Computed values

| crystal | symmetry | functional | remark | result |
|---|---|---|---|---|
| VNBr2 | Imm2, No. 44 | r2SCAN+rVV10 | - | average volume per atom 21.4 Å^3/atom |
| BiMnO4B | Pnma, No. 62 | r2SCAN+U | - | enthalpy of formation -2.04 eV/atom |
| WKF7 | R3m, No. 160 | HSE06 | - | calculated bandgap 6.52 eV |
| Ga2CuLa | Cmcm, No. 63 | r2SCAN+rVV10 | - | calculated bandgap 0.00 eV |
| Na2Mn3S4 | Cm | r2SCAN+rVV10 | - | net magnetic moment μ 0.56 μB per atom |
| Mn3Ni3SbAs2 | P3m1 | r²SCAN | - | average volume per atom 15.5 Å^3/atom |
| AlCaNaF6 | P321, No. 150 | r2SCAN0 | - | calculated lowest direct bandgap 10.94 eV; volumetric mass density 2.97 g cm⁻³; energy above the lowest-energy combination of other phases -2 meV per atom |
| Mo2MnO7 | P63/m, No. 176 | r2SCAN+U | - | volumetric mass density 3.04 g cm⁻³; energy above the lowest-energy combination of other phases 29 meV per atom |
| InAg | Pnma, No. 62 | r²SCAN | - | net magnetic moment μ 0.00 μB per atom |
| Hf3Te2 | I4/mmm | PBE | - | enthalpy of formation -0.60 eV/atom |
| Sn6Pt4As3Te3 | R3, No. 146 | r²SCAN | - | calculated bandgap 0.00 eV |
| SbO5P | C2/c, No. 15 | PET-OMAD, Reuss's bound at 300 K (on a structure that the potential relaxed and DFT didn't) | - | Reuss bulk modulus at 300 K from a machine-learning interatomic potential 82 GPa |
| VSCl | P-3m1, No. 164 | r2SCAN+rVV10 | the magnetic order is undecided | max. atomic moment 1.73 μ_B; spontaneous magnetization 0.39 T; energy of the lowest non-ferromagnetic order relative to the ferromagnetic state 0.0 meV per magnetic atom |
| LiCuAl2Se4 | I-4 | HSE06 | - | calculated lowest direct bandgap 3.05 eV |
| Ru2BaO6 | P63/mmc, No. 194 | r²SCAN | - | volumetric mass density 5.59 g cm⁻³; energy above the lowest-energy combination of other phases 132 meV per atom; cohesive energy (E_coh) 5.06 eV/atom |
| WMnN2 | Pbcm, No. 57 | r²SCAN | - | incompressibility 267 GPa |